r2SCAN+rVV10//rev-vdW-DF2 predicts that the surface reaction TaNCl3(ads) + H(ads) → TaNCl2(ads) + HCl(ads) on N-terminated ε-TaN(10-11) (remark: the same calculation in rev-vdW-DF2 missed its lab check; probably too high; only an estimate, as no saddle converged; a reactant or product has no intact minimum) has an activation barrier from the separately adsorbed reactants of 3.20 eV. PBE0-D3(BJ) gives the gas-phase reaction Mg(mmp)2 → Mg(mmp) + mmp (mmp: 1-methoxy-2-methyl-2-propoxo) a shortest Mg-O distance to the leaving ligand in the reactant of 1.873 Å, a longest Mg-O distance to the leaving ligand in the reactant of 2.072 Å, a total Wiberg-Mayer bond order to the leaving ligand of 0.34, a Bader charge on the leaving ligand in the reactant of -0.88 e and an electronic dissociation energy to unrelaxed fragments of 495 kJ/mol. PBEsol ΔSCF on r2SCAN+rVV10 geometries predicts that an N atom (in C11H22HfN3; bonded to 2 C and Hf, and to Ru of the surface) of reacted HfCp(NMe2)3 (split into C11H22HfN3 (on Al and Ru) and H (on Ru)) on pristine RuAl(110) (coverage 1.00 per nm²) (remark: its lab check passed, but had no case like this; other products may be lower) has a core-level N 1s binding energy (from the Fermi level, calibrated to one measured line) of 398.46 eV. GGA-PBEsol predicts that Cl-for-O substitution in the Mo(110)/a-Al2O3/Mo(110) stack (excess O: 6.2 nm⁻²) (1.5 Å from the electrode's outer plane at interface 1, at a site bonded to 1 Al + 3 Mo, 8.9×10¹³ per cm²) (remark: one site in one model) has a number of Bader electrons that the electrode gains from the defect of 0.45 and a Bader charge of the Cl atom of -0.68 e. DFT-LDA gives a perovskite cell of 8 SrTiO3 units with 4 of its strontium atoms replaced by calcium (one quasi-random cell, (001) film at +1% biaxial strain, space group Pm, pseudocubic axes a ≤ b, single domain at 0 K and fixed strain) (remark: the same calculation in r2SCAN+rVV10 missed its lab check; the perovskite cell's tilts and polarity may come from its cation order; for one orientation of the dopants; the cell is polar, so this may be a frozen ferroelectric's response; omits the quantum motion that keeps real SrTiO3 non-polar) a mean static permittivity of 97.7, a static permittivity normal to the film of 83.4, a static permittivity along a of 40.9, a static permittivity along b of 169 and a static permittivity along c of 83.4. B2GP-PLYP-D3(BJ)//ωB97X-D3(BJ) gives the gas-phase ion-pair process e⁻ + MgF(NH2) → MgF⁺ + NH2⁻ + e⁻ (remark: not checked against measurements) a thermochemical threshold energy at 0 K of 10.73 eV. ωB97M-V//ωB97X-D3(BJ) predicts that the gas-phase dissociation HfCl2(OEt)⁺ → HfCl2⁺ + OEt (remark: not checked against measurements; a structure keeps a stray imaginary mode) has a dissociation energy at 0 K of 5.71 eV. transition-state theory on ωB97M-V//PBE0-D3(BJ) predicts that the gas-phase reaction MoO2HBr → MoO2 + HBr (remark: not checked against measurements; the saddle lies below the separated products; spin-contaminated; the products need a change of spin) has a log10 of the high-pressure rate constant in s⁻¹ (200 °C) of -16.0, a log10 of the high-pressure rate constant in s⁻¹ (300 °C) of -10.2 and a log10 of the high-pressure rate constant in s⁻¹ (400 °C) of -6.1. r2SCAN on HSE06 geometries gives Ti on Ga's site in wurtzite GaN [P63mc] (charge 0, spin 1/2, about Cs symmetry) a net spin on all the Ga atoms of 0.07 electrons, a net spin on all the N atoms of 0.07 electrons and a net spin on all the Ti atoms of 0.85 electrons. r2SCAN with semicore states predicts that a Zn atom (bonded to 3 O at 1.85 to 1.96 Å) in a-InGaZnO4 (cooling rate 270 K/ps) (defect-free, quenched sample 2) (remark: such values missed their lab check; a learned potential made the glass) has a quadrupole coupling C_Q of ⁶⁷Zn of 54.9 MHz. DD-RSH-CAM predicts that substitutional Al on the Si site in hafnon (hafnium silicate) (remark: a lower state may be missing; a further charge may be stable; this method missed its lab check) has a lowest stable charge of -1 e. ωB97M-V/C-PCM//B3LYP-D4 gives the cleavage of the Si–N bond of SiF2-NH in cyclic SiF2NH(SiH2NH)2, a cluster model for silicon nitride, by aqueous OH⁻ (3 further explicit waters, etchant at 1 mol/L, an alternative to the lowest path found, associative path) (remark: this method missed its lab check; ωB97M-V's Si-N barriers are far below those from measured etch rates) a Gibbs energy barrier at 25 °C (largest rise from the reactants or any minimum reached first) of 50.6 kJ/mol.